1. intermetallic UCu₂Sn (P6₃/mmc): DFT-PBE ρ_calc 10.59 g cm⁻³, formation energy ΔE_cp relative to the most competing phases 31 meV atom⁻¹, energy of cohesion 4.14 eV atom⁻¹, density of states at the Fermi level 1.51 per eV per atom [measured: density 10.72 g/cm³ (hexagonal)]
2. eta-Mn3N2 (I4/mmm): DFT-r2SCAN ρ_calc 6.05 g cm⁻³, energy of cohesion 4.44 eV atom⁻¹, density of states at the Fermi level 0.281 per eV per atom
3. intermetallic KPt₂Cu₃ (P6/mmm): DFT-r2SCAN ρ_calc 10.12 g cm⁻³, energy of cohesion 3.96 eV atom⁻¹, density of states at the Fermi level 0.67 per eV per atom
4. intermetallic ScZr₂Ni₉ (P6₃/mmc): DFT-r2SCAN ρ_calc 8.23 g cm⁻³, formation energy ΔE_cp relative to the most competing phases 13 meV atom⁻¹, energy of cohesion 5.19 eV atom⁻¹, density of states at the Fermi level 0.58 per eV per atom
5. NiPS (P2/c): DFT-r2SCAN ρ_calc 4.33 g cm⁻³, formation energy ΔE_cp relative to the most competing phases 31 meV atom⁻¹, energy of cohesion 4.09 eV atom⁻¹
6. tantalum iron boride TaFeB (P6̄2m): DFT-r2SCAN ρ_calc 12.49 g cm⁻³, energy of cohesion 6.84 eV atom⁻¹, density of states at the Fermi level 0.48 per eV per atom
7. ScMnSb₂O₆ (P1): r²SCAN+rVV10 ρ_calc 4.74 g cm⁻³, formation energy ΔE_cp relative to the most competing phases 70 meV atom⁻¹, energy of cohesion 5.22 eV atom⁻¹
8. silver rhodium selenide AgRhSe₂ (R3m): r²SCAN+rVV10 ρ_calc 7.47 g cm⁻³, formation energy ΔE_cp relative to the most competing phases 60 meV atom⁻¹, energy of cohesion 3.93 eV atom⁻¹